Calculated properties

ordered AlSb0.5As0.5 (P-4m2), P-on-Al substitution (PAl), alloy with ordered site occupancies by r2SCAN+rVV10 with HSE06 band edges → most positive thermodynamically stable charge state 2 e, lower end of the stable charge-state range 0.00 e
OH-terminated amorphous HfO2 (6.7 OH nm⁻²), F atom (bonded to Cl; one of 2 alike) of intact adsorbed ClF3, surface concentration Γ = 0.84 nm⁻² by r2SCAN ΔSCF on r2SCAN+rVV10 geometries (remark: not checked against measurements; one small patch, and a learned potential made the glass; at best metastable, as a reacted form is lower; less sure, as electrons probably drifted into a level that the hole pulls down) → F 1s CLS relative to gas-phase ClF3 (F bonded to Cl, averaged over 2 atoms) -5.00 eV, final-state component of the F 1s core-level shift (CLS) vs. F bonded to Cl in gas-phase ClF3, mean of 2 such atoms -2.40 eV
Ta solute at the Σ9 (111)/(-1-15)[1-10] asymmetric tilt GB in fcc Cu, Cu-site substitution at the loosest site, GB area per solute 1.00 nm² by r2SCAN (remark: this method missed its lab check) → E_seg vs. substitutional solute in bulk Cu (E_seg < 0: segregation favored) -0.47 eV
diamond cubic silicon (Fd-3m), Au at a substitutional site next to vanadium at an interstitial site, charge q = 0, electron spin 1, symmetry ≈ C_3v by PBEsol on HSE06 geometries → total spin population on the Au atoms -0.04 electrons, total spin population on the Si atoms 0.70 electrons, total spin population on the V atoms 1.34 electrons
CH4/GaN(10-10) with Ga–F capping on every top Ga and N–H capping on every top N, 1.01 intact molecules per nm² by ωB97M-V//r2SCAN+rVV10 (remark: not checked against measurements) → adsorption energy (negative if bound) -0.25 eV
magnesium oxide (MgO) (Fm-3m), Pd-on-Mg substitution (PdMg), charge +1, spin 1/2, about D4h symmetry, nucleus: O with 1 Pd at 2.05 Å and 5 Mg at 2.12 to 2.19 Å, 2.05 Å from the atom with the most spin, mean of 4 alike by r2SCAN on HSE06 geometries (remark: in a test radical the isotropic part was over 25% off the all-electron value) → isotropic ¹⁷O hyperfine constant A_iso -14.2 MHz, electron–nuclear dipolar coupling constant T for ¹⁷O (A∥ = A_iso + 2T) -3.58 MHz
bare (111)-oriented rhodium surface, Ti atom (bonded to 4 O, and to Rh of the surface) of intact adsorbed Ti(OMe)4, surface concentration Γ = 1.01 nm⁻² by RPBE ΔSCF on r2SCAN+rVV10 geometries (remark: not checked against measurements; less sure for a transition metal in a compound) → core-level Ti 2p3/2 binding-energy shift (relative to Ti bonded to 4 O in gaseous Ti(OMe)4, after adding the adsorbate-free surface's work function) -2.08 eV
bare W(110), reaction AlMe* → Al* + Me* (further dissociation; following AlMe3 → AlMe2* + Me* and then AlMe2* → AlMe* + Me*; the grafted Al is bonded to four W of the surface), 1.13 nm² cell by rev-vdW-DF2//r2SCAN+rVV10 (remark: not checked against measurements) → reaction energy (ΔE_rxn) 0.58 eV, reaction energy to the product at the most stable site found 0.07 eV
amorphous oxide of Ga and Zn in the atomic ratio 1:1, O atom (bonded to 2 Ga and 1 Zn; 2.87 Å from the defect) at interstitial H (charge -1; as H on metal; nearest metals Zn at 1.6 Å, Ga at 2.1 Å, Ga at 2.4 Å, Zn at 3.0 Å and Zn at 3.1 Å) by r2SCAN (remark: not checked against measurements; a learned potential made the glass; usually not the lowest form at this charge; without the cell's charged background, about 0.2 eV higher per unit of positive charge; with the core hole its sign may differ) → O 1s binding energy shift without final-state effects, relative to the O average in the defect-free film -0.02 eV, O 1s BE shift (initial state only, same atom, defective minus pristine) -0.23 eV
zircon-type ZrSiO4, H at an interstitial site (H_i), charge 0, spin 1/2, about C1 symmetry, nucleus: O with 1 Si at 1.64 Å and 2 Zr at 2.19 to 2.31 Å, 4.02 Å from the atom with the most spin by HSE06 (remark: this charge is never the stable one) → isotropic ¹⁷O hyperfine constant A_iso -3.02 MHz, electron–nuclear dipolar coupling constant T for ¹⁷O (A∥ = A_iso + 2T) -0.26 MHz, ¹⁷O NQCC -2.53 MHz, asymmetry parameter of the electric-field-gradient (EFG) tensor 0.35, integrated spin magnetization in the atom's Voronoi volume 0.001 electrons
α-cristobalite SiO2(101) with a single-silanol density of 4.9 nm⁻², gain peak (mostly the Si-O stretch of O bonded to Hf and Si) in the infrared difference spectrum (after less before, reacting groups only, field normal to the surface, 20 cm-1 line width) of the step O-H* + Hf(OiPr)4 → O-Hf(OiPr)3* + iPrOH, in-plane cell area of 1.6 nm² by r2SCAN+rVV10 (remark: such values missed their lab check in r2SCAN+rVV10; the product may have lower forms) → harmonic vibrational frequency 1064 1/cm
HCl* → Cl* + H* on Ni(111) by harmonic transition-state theory on r2SCAN+rVV10//rev-vdW-DF2 (remark: the same calculation in rev-vdW-DF2 missed its lab check on barriers; the path may rise further; only an estimate, as no saddle converged) → base-10 logarithm of the forward reaction rate constant in s⁻¹ at 200 °C 11.9, base-10 logarithm of the forward reaction rate constant in s⁻¹ at 300 °C 12.1, base-10 logarithm of the forward reaction rate constant in s⁻¹ at 400 °C 12.2, common logarithm of the rate constant of the back reaction in s⁻¹ per site, at 300 °C and unit coverages -2.8, log10 of the reactive sticking coefficient at 300 °C 0.0
hydroxylated monoclinic ZrO2(-111) surface (4.5 bridging OH/nm²), C atom (bonded to 3 F and C) of intact adsorbed CF3COOH, surface concentration Γ = 0.75 nm⁻² by HSE06 ΔSCF on r2SCAN+rVV10 geometries (remark: its lab check passed, but had no case like this; at best metastable, as a reacted form is lower; a bond of the surface opens) → C 1s binding energy (referenced to the vacuum level of the adsorbate-free surface, calibrated to one measured line) 297.03 eV
reaction Al(Me-amd)Cl* → AlCl* + Me-amd* on Al/Cu-terminated η2-CuAl(001) (axes b < c < a), Me-amd: N,N'-dimethylacetamidinate by r2SCAN+rVV10//rev-vdW-DF2 (remark: this method puts whole depositions too far uphill) → surface reaction energy ΔE, each adsorbate in its own cell 0.63 eV
WC (P-6m2), Bi migration by the vacancy mechanism, on W's site, paired with a vacancy of W, rich limits set by the pure elements or spontaneous vacancies, ignoring other compounds by optB86b-vdW on r2SCAN geometries (remark: the same calculation in r2SCAN missed its lab check; diffusion in real samples may be far faster) → activation energy of diffusion with equilibrium vacancies, W-rich 9.73 eV, activation energy of diffusion with equilibrium vacancies, C-rich 9.23 eV
wurtzite aluminum nitride, Zn–H defect pair (Zn_Al–H_i), -1 charge state, S = 1/2, symmetry close to Cs by PBEsol on HSE06 geometries (remark: this charge is never the stable one) → total spin population on the Al atoms 0.11 electrons, total spin population on the H atoms 0.48 electrons, total spin population on the N atoms 0.41 electrons, total spin population on the Zn atoms 0.00 electrons
RuHCl(CO)3* → RuCl(CO)3* + H* on Al/Ru-terminated RuAl(110) by harmonic transition-state theory on optB88-vdW//rev-vdW-DF2 (remark: the same calculation in rev-vdW-DF2 missed its lab check on barriers) → base-10 logarithm of the forward reaction rate constant in s⁻¹ at 200 °C 13.0, base-10 logarithm of the forward reaction rate constant in s⁻¹ at 300 °C 13.1, base-10 logarithm of the forward reaction rate constant in s⁻¹ at 400 °C 13.1, common logarithm of the rate constant of the back reaction in s⁻¹ per site, at 300 °C and unit coverages 8.0
amorphous Ga-Zn oxide (Ga:Zn = 1:2), O atom (bonded to 4 Zn; 2.92 Å from the defect) at an O vacancy holding one H (charge -1; as H on metal; the missing O was bonded to 1 Ga and 3 Zn; nearest metals Zn at 1.7 Å, Ga at 1.9 Å, Zn at 1.9 Å, Zn at 2.0 Å and Zn at 3.5 Å) by r2SCAN (remark: such values missed their lab check; a learned potential made the glass; it may ionize in a larger cell; metals trap two of the electrons, and in HSE06 such forms are almost never as stable as charge +1) → electric quadrupole coupling constant C_Q of the O-17 nucleus -1.85 MHz, EFG tensor asymmetry 0.48
Ta substituting for Co at the coincidence interface of Si-terminated CoSi2(111) with two sheets of graphene, one solute atom per 1.10 nm², matched at 3:7 surface cells, rotated by 10.9°, graphene strained by 0.1% and 0.1% by r2SCAN+rVV10 (remark: the same calculation in r2SCAN missed its lab check; an idealized interface, with no sites tried inside the graphene; a lower, rearranged form isn't counted) → Rice-Wang embrittlement energy per solute atom, signed negative for embrittlers and positive for cohesion enhancers, solute ending up on the CoSi2 fracture surface -0.03 eV, solute-induced change in the work of separation per unit area, with the solute left on the CoSi2 fracture surface 0.00 J m-2
diamond-cubic Ge (Fd-3m), B on Ge's site next to N on Ge's site, net spin 0 μB at charge 0 and 1 μB at charge -1 by DD-r2SCAN (remark: the pair isn't bound at some charges; such values missed their lab check) → lattice relaxation energy in charge state 0, starting from the relaxed structure of charge state -1 0.07 eV, Huang–Rhys S of the final charge state 0 after a vertical transition at the geometry of charge state -1 3.4, effective phonon energy ħΩ in charge state 0, along the 0/-1 configuration coordinate 22 meV, lattice relaxation energy in charge state -1, starting from the relaxed structure of charge state 0 0.06 eV, Huang–Rhys S of the final charge state -1 after a vertical transition at the geometry of charge state 0 3.0, effective phonon energy ħΩ in charge state -1, along the 0/-1 configuration coordinate 19 meV
amorphous indium gallium zinc oxide with an atomic ratio of In:Ga:Zn = 1:3:6, O atom (bonded to 1 In, 2 Ga and 1 Zn; 2.58 Å from the defect) at an O vacancy (charge 0; the missing O was bonded to 1 Ga and 3 Zn; nearest metals Zn at 1.7 Å, Zn at 1.7 Å, Zn at 1.9 Å, Ga at 2.1 Å and Ga at 3.3 Å) by LAK on r2SCAN geometries (remark: such values missed their lab check; a learned potential made the glass) → electric quadrupole coupling constant C_Q of the O-17 nucleus 4.49 MHz
the first intermediate in the aqueous cleavage of the Si-O bond of SiF3-OSi(OH)3 (a cluster model of SiO2) by acetic acid, 3 further explicit waters, etchant at 1 mol/L, associative path; at this point: adduct by B3LYP-D4/C-PCM → d(Si–O) for the bond to the leaving group 1.621 angstrom
a-Si:H with C_H = 10 at.% (simulation cell: H12Si108), one Kr atom, at one cell's bottleneck, in a ring of 8 Si atoms, centred 1.65 Å from the nearest atom of the undisturbed glass, closest contact Kr to H 2.54 Å by r2SCAN+rVV10 (remark: a learned potential made the glass; bonds of the glass change; a lower path may be missing) → hop distance over the barrier 2.9 angstrom, maximum net displacement of a glass atom in the jump over the barrier 0.9 angstrom, E_TS − E(shallower site) for that single hop at coarser settings 0.38 eV, single-hop migration barrier from the deeper site (coarser settings) 0.99 eV
carbon (C) (Fd-3m), Sn_C at the 90° Shockley partial, Burgers vector 1/6⟨112⟩, line along ⟨110⟩, glide plane (111), core structure: glide set, with the double-period reconstruction, one defect per 10.1 Å of line by r2SCAN (remark: this method missed its lab check in Si; the core shifts or is rebuilt, so it depends on the defects' spacing) → segregation energy to the dislocation for charge state 0, sign chosen so that positive means attraction 5.01 eV
m-phase HfO2(001) on an amorphous SiO2 layer, O atom (bonded to 1 O at 1.44 Å and 2 Hf at 2.05 to 2.65 Å; 3.1 Å from the defect's centre; 0.3 Å into the monoclinic HfO2 from the interface) at Y on Hf's site (charge +1; 1.0 Å into the monoclinic HfO2 from the interface) in a stack by r2SCAN ΔSCF on HSE06 geometries (remark: atoms' shifts narrowly missed their lab check; one small model of the interface; a final state kept from drawing electrons into an empty level) → O 1s CLS vs. the same atom with the defect absent 3.43 eV
Mo(CO)6 on the Si-terminated (110) surface of Mo5Si3 by detailed balance with unit sticking on r2SCAN+rVV10//rev-vdW-DF2 (remark: the same calculation in rev-vdW-DF2 missed its lab check on binding energies) → desorption rate constant at 200 °C, log10(k/s⁻¹) 12.4, desorption rate constant at 300 °C, log10(k/s⁻¹) 13.0, desorption rate constant at 400 °C, log10(k/s⁻¹) 13.4
zinc-blende GaAs (F-43m), Be on Ga's site next to interstitial Li, in its lowest form at each charge by HSE06 → P_min (q = 0), lowest principal value of the elastic dipole tensor P_ij (P > 0 for expansion) -3.5 eV, intermediate eigenvalue of the elastic dipole tensor in charge state 0 (positive for lattice expansion) -2.6 eV, largest principal value of the elastic dipole tensor in charge state 0 (positive for lattice expansion) -2.6 eV
Si3H8* + Br* → SiH3SiH2SiH2* + HBr* reaction on the tetragonal polymorph of MoSi2, (110) surface, Mo/Si-terminated by optB88-vdW//rev-vdW-DF2 (remark: the same calculation in rev-vdW-DF2 missed its lab check; an adsorbate has partly split; the top lies below the separated reactants or products) → activation barrier with respect to the separately adsorbed reactants 1.18 eV
bare Au(111), ordered monolayer of the thiol C11H22S (R-SH → RS* + ½ H2, R = undec-10-enyl), 3.92 molecules per nm², 2 per cell by r2SCAN+rVV10 on rev-vdW-DF2 geometries (remark: this kind of calculation missed its lab check; without the metal adatoms that real thiolates bind; such changes were mostly too negative; without the herringbone reconstruction) → WF shift vs. uncoated substrate -1.12 eV
amorphous CaMgSi2O6 with one added Ir atom, q = +2, midgap Fermi level, mean over the most stable site in each supercell by HSE06 on r2SCAN geometries (remark: not checked against measurements; a learned potential made the glass) → solution energy relative to a free iridium atom -2.85 eV
β-Si3N4(10-10) with 4.5 NH2 and 4.5 NH per nm², etch step (*N)3SiF + HCl(g) → (*N)2SiClF + *NH (HCl breaking the Si-N back bond), 1.32 nm² cell by HSE06-D3(BJ)//r2SCAN+rVV10 with a ωB97M-V cluster correction (remark: r2SCAN+rVV10 missed its lab check on barriers; a higher saddle may lie on the way; a proton is already shared or passed in the adsorbed state) → activation energy from the adsorbed state 2.23 eV
oxygen vacancy near the a-La2O3/a-SiO2 interface, 3.1 Å into the a-La2O3 from interface 1 by HSE06 (remark: one site in one model; the glass itself may hold the carrier; this method missed its lab check) → (+1/0) charge transition level above the a-La2O3 VBM 4.14 eV, (0/-1) charge transition level above the a-La2O3 VBM 4.39 eV